Calculations on NbW2MoSe8 (space group Pmm2, no. 25) with DFT-PBE (remark: doubtful) yield an electronic density of states near the Fermi level (within about 0.4 eV) of 0.281 states/eV per atom.
Calculations on InGaAl6As8 (space group P1, no. 1) with DFT-PBEsol yield an average nearest-neighbor distance around In (CN = 4) of 2.597 Å.
With DFT-PBEsol, we obtain for a neutral Mo-on-W antisite in WMoN2 (space group P63/mmc) (32-atom cell, from the pure elements) a defect formation energy of -0.59 eV.
Calculations on a gallium-for-mercury substitution (next to 1 Se and 3 Te) in Hg2SeTe (space group R3m, no. 160) (1 of 14 replaced) with PBEsol+D3(BJ) yield a calculated energy gap between occupied and unoccupied states of 0.000 eV.